r²SCAN shifted to the HSE06 gap + SOC gives Bi<sub>3</sub>Ba<sub>6</sub>P [P2<sub>1</sub>/c] a real part of the refractive index for E ∥ b at 589 nm of 3.22, a RI at 589 nm (vibration direction 6° from a) of 3.20 and a refractive index approximately perpendicular to (001) at a wavelength of 589 nm of 3.40.
r2SCAN predicts that orthorhombic Sn6NiHo2 [Cmmm, no. 65] has a mean atomic volume of 23.9 A^3/atom.
r2SCAN predicts that Al<sub>2</sub>Co<sub>3</sub>Y [P6/mmm] has an E<sub>f</sub> of -0.35 eV per atom.
r2SCAN gives CoY<sub>4</sub>B<sub>14</sub> [P4/mnc] an average Bader volume per Y atom of 13.2 Å³, an average Bader volume per Co atom of 10.5 Å³ and an average Bader volume per B atom of 9.4 Å³.
r2SCAN predicts that perovskite CrDyO<sub>3</sub> has a ⟨μ<sub>spin</sub>(Cr)⟩ including induced moments of 2.93 Bohr magnetons.
r2SCAN gives Ga<sub>8</sub>Ir<sub>2</sub>Eu [Pbam] a g(E<sub>F</sub>) of 0.20 per eV per atom.
r²SCAN+rVV10 predicts that Bi<sub>2</sub>Sn<sub>2</sub>Po<sub>5</sub> [P-3m1] has a N(E<sub>F</sub>) with SOC of 0.09 per eV per atom.
r2SCAN predicts that Y2MgPd3Al4 [P-4m2] has a mean atomic volume of 19.1 A^3/atom.